Calculated properties

compound & symmetry & case & method & remark & highest-frequency Γ mode without LO–TO splitting [1/cm] \\
\hline
BaGa3Cd & I4mm & - & r²SCAN & without LO-TO splitting & 171 \\
Ga3 In1 P2 Sb2 & P-4m2 & - & HSE & without LO-TO splitting & 333 \\
Fe1 Hf1 Ni1 Si2 & I-4m2 & -0.8% [001] uniaxial strain & r²SCAN & without LO-TO splitting & 543 \\
Bi1 Sb1 Sc2 & P63/mmc & under biaxial strain of +0.5% in the (0001) plane & HSE & without LO-TO splitting & 259 \\
Sc2Zn & Cmcm & - & PET-OMat-S (machine-learned potential) & without LO-TO splitting & 261 \\
F6 Mg1 Pb1 & Fm-3m & - & GGA-PBEsol & without LO-TO splitting & 597 \\
Ag1 Au1 La1 Pt1 & R3m & - & GGA-PBEsol & without LO-TO splitting & 175 \\
Ge2 S3 Sr1 & P-3m1 & - & r²SCAN & without LO-TO splitting & 275 \\
Ag2CdSnSe4 & I-42m & +4.5% biaxial strain in the (110) plane & PET-OMat-S (machine-learned potential) & without LO-TO splitting & 201 \\
Si7 Sn1 & P-4m2 & under biaxial strain of +2.4% in the (001) plane & GGA-PBEsol & without LO-TO splitting & 458 \\
Au1 Ca2 Pd1 & Fm-3m & under biaxial strain of -0.5% in the (110) plane & SOGGA & without LO-TO splitting & 222 \\
K2NiF4-type rubidium tetrafluorozincate & - & - & GGA-PBEsol & without LO-TO splitting & 367 \\
Al1 Pt2 Ti3 & P4/mmm & - & PET-OMat-S (machine-learned potential) & without LO-TO splitting & 309 \\
Al6MoWCo4 & I4/mmm & on the lattice of Ti6MoWCo4 & r²SCAN & without LO-TO splitting & 404 \\
B1 C1 In2 Ir2 Ni4 & I4/mmm & - & HSE & without LO-TO splitting & 886 \\
Al3 Ga1 P2 Sb2 & P-4m2 & +2% axial strain along [001] at fixed cross-section & GGA-PBEsol & without LO-TO splitting & 393 \\